isolated neutral Kr–Ru atom pair, lowest-energy electronic solution found by scalar-relativistic r2SCAN (remark: the basis may hold a barely bound electron too tightly) -> highest occupied molecular orbital (HOMO) energy at r = 0.35 Å -0.24 eV
Cu3Au-type ZrIr3, crystal structure from r2SCAN by r2SCAN+SOC + Boltzmann transport with a constant mean free path (remark: not checked against measurements) -> orbital MR (B ⊥ I, Bλ = 100 T nm, three-axis average) 0.54 %, orbital MR (B ⊥ I, Bλ = 1000 T nm, three-axis average) 25 %, longitudinal orbital MR ratio [ρ(B) − ρ(0)]/ρ(0) at Bℓ = 100 T nm, three-axis mean 0.23 %, longitudinal orbital MR ratio [ρ(B) − ρ(0)]/ρ(0) at Bℓ = 1000 T nm, three-axis mean 5.7 %
tetragonal CaPd2P2 [I4/mmm], (101)-oriented single crystal, current direction [010], completely diffuse boundary scattering at the surfaces by r2SCAN + a Boltzmann size-effect model (remark: not checked against measurements; its bulk resistivity comes from a calculation that missed its lab check) -> 295 K resistivity of a 5 nm-thick film 47.7 μΩ-cm, 295 K resistivity of a 10 nm-thick film 38.9 μΩ-cm, 295 K resistivity of a 20 nm-thick film 34.6 μΩ-cm
gallium(III) nitride (GaN) [P63mc], ordered substitutional alloy with In occupying 1/2 of the Ga sites, wurtzite-type, uncharged GaInN2 cell with P3m1 symmetry, In ordered into full (0001) monolayers, shear plane (10-10), shear direction [-12-10], stress-free in all other components by r2SCAN -> volumetric strain at a shear strain of 21% -1.4 %, volumetric strain at a shear strain of 24.5% -2.1 %, volumetric strain at a shear strain of 28% -3.0 %, volumetric strain at a shear strain of 31.5% -4.1 %